Calculated properties

formula & symmetry & functional & shear elastic modulus [GPa] & Young's modulus E [GPa] & Poisson's ratio (μ) & theoretical density [g/cm3] & bulk modulus under hydrostatic loading [GPa] & A^U \\
\hline
Sc2Ni3CuSi4 & No. 115 & DFT-r2SCAN & 63.3 & 167 & 0.32 & 5.32 & 153 & 0.59 \\
Ca3Fe2Ge4 & No. 12 & DFT-r2SCAN & 42.0 & 102 & 0.22 & 4.67 & 59.2 & 0.57 \\
AgPd2Te2 & No. 12 & DFT-r2SCAN & 10.4 & 29.2 & 0.41 & 8.72 & 33.7 & 3.3 \\
Ba2SrZn6 & No. 191 & DFT-r2SCAN & 11.8 & 31.7 & 0.34 & 5.11 & 32.8 & 0.21 \\